| Formula | Symmetry | Theory | Result |
|---|---|---|---|
| rhombohedral Ag1 F6 Li1 | R-3 | HSE06 | calculated min. direct gap 3.36 eV |
| Cs2NaSbCl6 double perovskite | Fm-3m | HSE06 | calculated min. direct gap 4.07 eV |
| rhombohedral Cs1 In1 O6 Se2 | R-3m | HSE06 | calculated min. direct gap 5.32 eV |
| Li2ZrF6 | P-31m | HSE06 | calculated min. direct gap 9.12 eV |
| orthorhombic YF3 | Pnma | HSE06 | calculated min. direct gap 10.26 eV |
| NaGaCl2 | Cmcm | HSE06 | calculated min. direct gap 2.54 eV |
| hexagonal N1 Na1 Sn1 | P6_3mc | HSE06+D3 | calculated min. direct gap 2.48 eV; density 5.20 g/cc; formation energy with respect to competing phases 33 meV per atom |
| orthorhombic Ag1 F1 S1 Sr1 | Ibca | HSE06 | calculated min. direct gap 3.39 eV |